{"formula": "ferroelectric o-phase (Pca21) HfO2 (001) layer between two grounded Mo (110) contacts", "case": "8 cation planes thick, bcc Mo strained to fit the film, abrupt single-domain model, polarization counted from cubic fluorite, with 1/2 O removed and 1/2 N added for each outermost cation at its top interface, polarized away from the top interface, at the interface that the polarization points away from", "xc": "r²SCAN+rVV10", "remark": "not checked against measurements", "areal density of contacts from the film's Hf to the electrode's Mo [per nm²]": 28.0, "shortest length of contacts from the film's Hf to the electrode's Mo [Å]": 2.92, "mean length of contacts from the film's Hf to the electrode's Mo [Å]": 3.43}